Computed values

formula, space group, system, method, remark, result
hexagonal TaB2, -, -, LDA, -, density of states within about 0.2 eV of the Fermi level 0.307 states/eV per atom; mean Fermi velocity 9.223 10⁵ m/s
W2Mo2Se5Te3, P3m1, -3% uniaxial strain along [11-20], LDA, -, calculated smallest direct gap 0.747 eV
Ti3VSi4, Pmmm, -1.5% biaxial strain parallel to (010), MACE-MPA-0 (machine-learned potential), -, "energy relative to the unstrained cell 5.045 meV/atom; mean in-plane stress, positive in tension -4.085 GPa"
ordered In0.5Ga0.5As0.5Sb0.5, Pmm2, +0.8% biaxial strain parallel to (100), PBE, -, volume 30.5 Å³/atom
Cs2ZrPAs, Immm, -, PBEsol, doubtful: it relaxed to a cell whose proportions differ from the given one's by over 8%, volume 36.2 Å³/atom
ZrSiC2, P3m1, +1% biaxial strain parallel to (0001), LDA, -, calculated band gap 0.72 eV
IrNi3Si4, Cc, -0.8% uniaxial deformation along [001], GFN1-xTB (tight binding), -, volume 14.2 Å³/atom
ordered Hf0.25Ti0.75O2, C2/m, +3.6% biaxial strain parallel to (001), PBEsol, -, "energy relative to the unstrained cell 27.74 meV/atom; mean in-plane stress, positive in tension 11.43 GPa"
Mo3IrO8, R-3, -2.4% biaxial strain in the (0001) plane, PBE, -, net magnetic moment 0.37 μB/atom
ordered Mg0.75Zn0.25O, Pm-3m, 5 GPa, HSE06@PBE, -, calculated smallest direct gap 5.452 eV
Ni3Al5, P4/mmm, -2% biaxial strain in the (001) plane, PBEsol, -, strain normal to the (001) plane 2.891 %
Ni2STe, R3m, -, PBE+D3(BJ), -, density of states within about 0.2 eV of the Fermi level 0.588 states/eV per atom; mean Fermi velocity 5.088 10⁵ m/s